r²SCAN gives V$_{4}$AuGaN$_{2}$ (space group P-6m2, #187) a color coordinate L* of 81, an a* coordinate in CIELAB color space of -3, a yellowness (b*) of 7 and a chroma in the CIE L*a*b* colour space of 7.
r²SCAN gives Sc$_{5}$P$_{3}$ (space group P6$_{3}$/mcm, #193) a color coordinate L* of 66, an a* coordinate in CIELAB color space of 8, a yellowness (b*) of 2 and a chroma in the CIE L*a*b* colour space of 8.
r²SCAN gives Hf$_{2}$TiRu$_{3}$ (space group P4/mmm, #123) a color coordinate L* of 79, an a* coordinate in CIELAB color space of -1, a yellowness (b*) of 2 and a chroma in the CIE L*a*b* colour space of 2.
r²SCAN gives La$_{2}$IrZn$_{7}$ (space group P-4m2, #115) a color coordinate L* of 81, an a* coordinate in CIELAB color space of 1, a yellowness (b*) of 4 and a chroma in the CIE L*a*b* colour space of 4.
r²SCAN gives Mg6In5 (space group Cmmm) a color coordinate L* of 92, an a* coordinate in CIELAB color space of -1, a yellowness (b*) of -1 and a chroma in the CIE L*a*b* colour space of 1.
r²SCAN predicts that Mg$_{4}$GaSi$_{3}$ (space group Pmm2, #25) has a color coordinate L* of 74, an a* coordinate in CIELAB color space of 0.00, a yellowness (b*) of -9 and a chroma in the CIE L*a*b* colour space of 9.
r²SCAN gives Y$_{6}$C$_{2}$NSe$_{3}$ (space group C2/m, #12) a color coordinate L* of 61, an a* coordinate in CIELAB color space of -2, a yellowness (b*) of 3 and a chroma in the CIE L*a*b* colour space of 4.
r²SCAN predicts that Ag$_{7}$Au$_{3}$Zn (space group P3m1, #156) has a color coordinate L* of 93, an a* coordinate in CIELAB color space of -2, a yellowness (b*) of 11 and a chroma in the CIE L*a*b* colour space of 11.